{"formula": "on-top (AbA AbA) configuration of parallel double-layer WSe2", "case": "layers pressed together at 1 GPa, registry given from bottom to top, anions as capital letters", "xc": "r2SCAN+rVV10", "remark": "not checked against measurements", "total energy (enthalpy under pressure) referenced to AbA BcB stacking [meV per unit cell]": 102.98, "interlayer distance between facing atomic planes [Å]": 3.720}
{"formula": "R-stacked bilayer MoSe2 halfway between the AbA BcB and AbA CaC stackings", "case": "layers pressed together at 1 GPa, registry given from bottom to top, anions as capital letters", "xc": "optB86b-vdW", "remark": "not checked against measurements; sensitive to the choice of valence shells", "total energy (enthalpy under pressure) referenced to AbA BcB stacking [meV per unit cell]": 23.64, "interlayer distance between facing atomic planes [Å]": 3.162}
{"formula": "on-top (AbA AbA) configuration of parallel double-layer MoS2", "case": "layers pressed together at 1 GPa, registry given from bottom to top, anions as capital letters", "xc": "HSE06-D3(BJ) on r2SCAN+rVV10 geometries", "remark": "not checked against measurements; sensitive to the layer spacing, which this method didn't relax", "total energy (enthalpy under pressure) referenced to AbA BcB stacking [meV per unit cell]": 149.77}
{"formula": "on-top (AbA AbA) configuration of parallel double-layer WS2", "case": "layers pressed together at 8 GPa, registry given from bottom to top, anions as capital letters", "xc": "optB86b-vdW", "remark": "not checked against measurements; sensitive to the choice of valence shells", "total energy (enthalpy under pressure) referenced to AbA BcB stacking [meV per unit cell]": 310.07, "interlayer distance between facing atomic planes [Å]": 3.131}
{"formula": "parallel bilayer of H-MoTe2 in AbA AbA stacking", "case": "layers pressed together at 2 GPa, registry given from bottom to top, anions as capital letters", "xc": "rev-vdW-DF2", "remark": "not checked against measurements; sensitive to the choice of valence shells", "total energy (enthalpy under pressure) referenced to AbA BcB stacking [meV per unit cell]": 186.54, "interlayer distance between facing atomic planes [Å]": 3.885}